Computed values

We ran DFT (LDA) on TaMoSeSTe₂ (P3m1) (remark: doubtful: it includes the strain energy of another functional's geometry) and found that its formation energy is -0.55 eV/atom. We ran MACE-MPA-0 (machine-learned potential) on W₂MoN₃ (P-6m2) (-1% uniaxial strain along [1-100]) and found that its energy relative to the unstrained cell is 1.685 meV/atom and its uniaxial stress, positive in tension is -5.532 GPa.